Calculated properties

With r2SCAN with spin–orbit coupling, we obtain for electrons in C6H6KNaO7 in P-1 (remark: The electrons are so heavy that they may hop rather than move in bands, which the calculation assumes) a 300 K Seebeck coefficient when doped to 1e+18 carriers per cubic centimeter of -707 μV/K, a 300 K Seebeck coefficient when doped to 1e+19 carriers per cubic centimeter of -509 μV/K, a 300 K Seebeck coefficient when doped to 1e+20 carriers per cubic centimeter of -310 μV/K and a 300 K Seebeck coefficient when doped to 1e+21 carriers per cubic centimeter of -110 μV/K. Calculations on conduction-band electrons in ZrPtGe in No. 62 with HSE06 with spin–orbit coupling yield a 300 K Seebeck coefficient when doped to 1e+18 carriers per cubic centimeter of -25 μV/K, a 300 K Seebeck coefficient when doped to 1e+19 carriers per cubic centimeter of -27 μV/K, a 300 K Seebeck coefficient when doped to 1e+20 carriers per cubic centimeter of -35 μV/K and a 300 K Seebeck coefficient when doped to 1e+21 carriers per cubic centimeter of -21 μV/K. With r2SCAN with spin–orbit coupling, we obtain for conduction-band electrons in LaBiOS2 in No. 129 (remark: The undoped crystal's own electrons and holes change the coefficient by 10 μV/K or more up to 10¹⁸ per cm³ at 600 K and up to 10¹⁹ at 900 K, and the second set's often at heavier doping and lower temperature too. Those values hang on the gap, and on giving electrons and holes the same relaxation time. r2SCAN usually makes a gap too narrow. HSE06 gives these bands a gap of 0.68 eV) a 300 K Seebeck coefficient when doped to 1e+18 carriers per cubic centimeter of -468 μV/K, a 300 K Seebeck coefficient when doped to 1e+19 carriers per cubic centimeter of -270 μV/K, a 300 K Seebeck coefficient when doped to 1e+20 carriers per cubic centimeter of -88 μV/K and a 300 K Seebeck coefficient when doped to 1e+21 carriers per cubic centimeter of -19 μV/K. Calculations on p-type transport in AuPO4 in No. 15 with r2SCAN with spin–orbit coupling yield a 300 K Seebeck coefficient when doped to 1e+18 carriers per cubic centimeter of 761 μV/K, a 300 K Seebeck coefficient when doped to 1e+19 carriers per cubic centimeter of 563 μV/K, a 300 K Seebeck coefficient when doped to 1e+20 carriers per cubic centimeter of 366 μV/K and a 300 K Seebeck coefficient when doped to 1e+21 carriers per cubic centimeter of 176 μV/K. Calculations on conduction-band electrons in RbZn(HSeO3)2Cl in No. 13 with HSE06 with spin–orbit coupling yield a 300 K Seebeck coefficient when doped to 1e+18 carriers per cubic centimeter of -516 μV/K, a 300 K Seebeck coefficient when doped to 1e+19 carriers per cubic centimeter of -320 μV/K, a 300 K Seebeck coefficient when doped to 1e+20 carriers per cubic centimeter of -139 μV/K and a 300 K Seebeck coefficient when doped to 1e+21 carriers per cubic centimeter of -33 μV/K. With r2SCAN with spin–orbit coupling, we obtain for conduction-band electrons in Sb2TeS2 in No. 160 (remark: The undoped crystal's own electrons and holes change the coefficient by 10 μV/K or more up to 10¹⁸ per cm³ at 600 K and up to 10¹⁹ at 900 K, and the second set's often at heavier doping and lower temperature too. Those values, of which some even have their sign reversed, hang on the gap, and on giving electrons and holes the same relaxation time. r2SCAN usually makes a gap too narrow. HSE06 gives these bands a gap of 0.70 eV) a 300 K Seebeck coefficient when doped to 1e+18 carriers per cubic centimeter of -418 μV/K, a 300 K Seebeck coefficient when doped to 1e+19 carriers per cubic centimeter of -223 μV/K, a 300 K Seebeck coefficient when doped to 1e+20 carriers per cubic centimeter of -73 μV/K and a 300 K Seebeck coefficient when doped to 1e+21 carriers per cubic centimeter of -41 μV/K. Calculations on p-type transport in CH4CsN3 in No. 62 with HSE06 with spin–orbit coupling yield a 300 K Seebeck coefficient when doped to 1e+18 carriers per cubic centimeter of 651 μV/K, a 300 K Seebeck coefficient when doped to 1e+19 carriers per cubic centimeter of 453 μV/K, a 300 K Seebeck coefficient when doped to 1e+20 carriers per cubic centimeter of 258 μV/K and a 300 K Seebeck coefficient when doped to 1e+21 carriers per cubic centimeter of 91 μV/K. With HSE06 with spin–orbit coupling, we obtain for p-type transport in SnGe4O9 in No. 5 a 300 K Seebeck coefficient when doped to 1e+18 carriers per cubic centimeter of 728 μV/K, a 300 K Seebeck coefficient when doped to 1e+19 carriers per cubic centimeter of 530 μV/K, a 300 K Seebeck coefficient when doped to 1e+20 carriers per cubic centimeter of 334 μV/K and a 300 K Seebeck coefficient when doped to 1e+21 carriers per cubic centimeter of 148 μV/K. Calculations on conduction-band electrons in Al2GeS in No. 122 with r2SCAN with spin–orbit coupling yield a 300 K Seebeck coefficient when doped to 1e+18 carriers per cubic centimeter of -421 μV/K, a 300 K Seebeck coefficient when doped to 1e+19 carriers per cubic centimeter of -232 μV/K, a 300 K Seebeck coefficient when doped to 1e+20 carriers per cubic centimeter of -88 μV/K and a 300 K Seebeck coefficient when doped to 1e+21 carriers per cubic centimeter of -27 μV/K. Calculations on conduction-band electrons in Hg2Cd3SeS4 in No. 119 with HSE06 with spin–orbit coupling yield a 300 K Seebeck coefficient when doped to 1e+18 carriers per cubic centimeter of -221 μV/K, a 300 K Seebeck coefficient when doped to 1e+19 carriers per cubic centimeter of -76 μV/K and a 300 K Seebeck coefficient when doped to 1e+20 carriers per cubic centimeter of -21 μV/K. With HSE06 with spin–orbit coupling, we obtain for holes in SrCuSeF in P4/nmm a 300 K Seebeck coefficient when doped to 1e+18 carriers per cubic centimeter of 546 μV/K, a 300 K Seebeck coefficient when doped to 1e+19 carriers per cubic centimeter of 349 μV/K, a 300 K Seebeck coefficient when doped to 1e+20 carriers per cubic centimeter of 168 μV/K and a 300 K Seebeck coefficient when doped to 1e+21 carriers per cubic centimeter of 64 μV/K. Calculations on holes in KLi6BiO6 in R-3m with r2SCAN with spin–orbit coupling yield a 300 K Seebeck coefficient when doped to 1e+18 carriers per cubic centimeter of 744 μV/K, a 300 K Seebeck coefficient when doped to 1e+19 carriers per cubic centimeter of 546 μV/K, a 300 K Seebeck coefficient when doped to 1e+20 carriers per cubic centimeter of 349 μV/K and a 300 K Seebeck coefficient when doped to 1e+21 carriers per cubic centimeter of 159 μV/K. With r2SCAN with spin–orbit coupling, we obtain for p-type transport in wurtzite BeSe in No. 186 a 300 K Seebeck coefficient when doped to 1e+18 carriers per cubic centimeter of 432 μV/K, a 300 K Seebeck coefficient when doped to 1e+19 carriers per cubic centimeter of 244 μV/K, a 300 K Seebeck coefficient when doped to 1e+20 carriers per cubic centimeter of 112 μV/K and a 300 K Seebeck coefficient when doped to 1e+21 carriers per cubic centimeter of 34 μV/K. With HSE06 with spin–orbit coupling, we obtain for holes in CaSc2O4 in Fd-3m a 300 K Seebeck coefficient when doped to 1e+18 carriers per cubic centimeter of 749 μV/K, a 300 K Seebeck coefficient when doped to 1e+19 carriers per cubic centimeter of 551 μV/K, a 300 K Seebeck coefficient when doped to 1e+20 carriers per cubic centimeter of 354 μV/K and a 300 K Seebeck coefficient when doped to 1e+21 carriers per cubic centimeter of 170 μV/K. Calculations on electrons in NaSn2(PO4)3 in R-3 with r2SCAN with spin–orbit coupling yield a 300 K Seebeck coefficient when doped to 1e+18 carriers per cubic centimeter of -407 μV/K, a 300 K Seebeck coefficient when doped to 1e+19 carriers per cubic centimeter of -216 μV/K and a 300 K Seebeck coefficient when doped to 1e+20 carriers per cubic centimeter of -70 μV/K. Calculations on p-type transport in kappa-Al2O3 with HSE06 with spin–orbit coupling (remark: The holes are so heavy that they may hop rather than move in bands, which the calculation assumes) yield a 300 K Seebeck coefficient when doped to 1e+18 carriers per cubic centimeter of 787 μV/K, a 300 K Seebeck coefficient when doped to 1e+19 carriers per cubic centimeter of 589 μV/K, a 300 K Seebeck coefficient when doped to 1e+20 carriers per cubic centimeter of 391 μV/K and a 300 K Seebeck coefficient when doped to 1e+21 carriers per cubic centimeter of 196 μV/K. With r2SCAN with spin–orbit coupling, we obtain for conduction-band electrons in tetragonal InTe (remark: The undoped crystal's own electrons and holes change the coefficient by 10 μV/K or more up to 10¹⁹ per cm³ at 300 K, up to 10²⁰ at 600 K and up to 10²⁰ at 900 K, and the second set's often at heavier doping and lower temperature too. Those values hang on the overlap, and on giving electrons and holes the same relaxation time. r2SCAN can close a real gap. HSE06 gives these bands a gap of 0.15 eV) a 300 K Seebeck coefficient when doped to 1e+18 carriers per cubic centimeter of -57 μV/K, a 300 K Seebeck coefficient when doped to 1e+19 carriers per cubic centimeter of -88 μV/K, a 300 K Seebeck coefficient when doped to 1e+20 carriers per cubic centimeter of -86 μV/K and a 300 K Seebeck coefficient when doped to 1e+21 carriers per cubic centimeter of -43 μV/K. Calculations on conduction-band electrons in Tl2PdSe2 in No. 55 with r2SCAN with spin–orbit coupling (remark: The undoped crystal's own electrons and holes change the coefficient by 10 μV/K or more up to 10²⁰ per cm³ at 300 K, up to 10²¹ at 600 K and up to 10²¹ at 900 K, and the second set's often at heavier doping and lower temperature too. Those values hang on the overlap, and on giving electrons and holes the same relaxation time. r2SCAN can close a real gap. HSE06 gives these bands a gap of 0.11 eV) yield a 300 K Seebeck coefficient when doped to 1e+18 carriers per cubic centimeter of -46 μV/K, a 300 K Seebeck coefficient when doped to 1e+19 carriers per cubic centimeter of -48 μV/K, a 300 K Seebeck coefficient when doped to 1e+20 carriers per cubic centimeter of -65 μV/K and a 300 K Seebeck coefficient when doped to 1e+21 carriers per cubic centimeter of -59 μV/K. Calculations on p-type transport in Cu2HgSnS4 in No. 31 with HSE06 with spin–orbit coupling yield a 300 K Seebeck coefficient when doped to 1e+18 carriers per cubic centimeter of 494 μV/K, a 300 K Seebeck coefficient when doped to 1e+19 carriers per cubic centimeter of 304 μV/K, a 300 K Seebeck coefficient when doped to 1e+20 carriers per cubic centimeter of 158 μV/K and a 300 K Seebeck coefficient when doped to 1e+21 carriers per cubic centimeter of 62 μV/K. Calculations on p-type transport in zinc-blende AlSb with r2SCAN with spin–orbit coupling yield a 300 K Seebeck coefficient when doped to 1e+18 carriers per cubic centimeter of 433 μV/K, a 300 K Seebeck coefficient when doped to 1e+19 carriers per cubic centimeter of 241 μV/K, a 300 K Seebeck coefficient when doped to 1e+20 carriers per cubic centimeter of 90 μV/K and a 300 K Seebeck coefficient when doped to 1e+21 carriers per cubic centimeter of 31 μV/K. With HSE06 with spin–orbit coupling, we obtain for conduction-band electrons in CuGaCOCl4 in No. 2 a 300 K Seebeck coefficient when doped to 1e+18 carriers per cubic centimeter of -602 μV/K, a 300 K Seebeck coefficient when doped to 1e+19 carriers per cubic centimeter of -405 μV/K, a 300 K Seebeck coefficient when doped to 1e+20 carriers per cubic centimeter of -218 μV/K and a 300 K Seebeck coefficient when doped to 1e+21 carriers per cubic centimeter of -72 μV/K. Calculations on conduction-band electrons in Ca2SnO4 in No. 64 with r2SCAN with spin–orbit coupling yield a 300 K Seebeck coefficient when doped to 1e+18 carriers per cubic centimeter of -387 μV/K, a 300 K Seebeck coefficient when doped to 1e+19 carriers per cubic centimeter of -198 μV/K and a 300 K Seebeck coefficient when doped to 1e+20 carriers per cubic centimeter of -61 μV/K. Calculations on conduction-band electrons in ordered Ga0.875Al0.125As in No. 216 with r2SCAN with spin–orbit coupling yield a 300 K Seebeck coefficient when doped to 1e+18 carriers per cubic centimeter of -156 μV/K, a 300 K Seebeck coefficient when doped to 1e+19 carriers per cubic centimeter of -49 μV/K and a 300 K Seebeck coefficient when doped to 1e+20 carriers per cubic centimeter of -69 μV/K. With HSE06 with spin–orbit coupling, we obtain for p-type transport in SrYCuTe2Se in No. 63 a 300 K Seebeck coefficient when doped to 1e+18 carriers per cubic centimeter of 384 μV/K, a 300 K Seebeck coefficient when doped to 1e+19 carriers per cubic centimeter of 206 μV/K, a 300 K Seebeck coefficient when doped to 1e+20 carriers per cubic centimeter of 102 μV/K and a 300 K Seebeck coefficient when doped to 1e+21 carriers per cubic centimeter of 26 μV/K.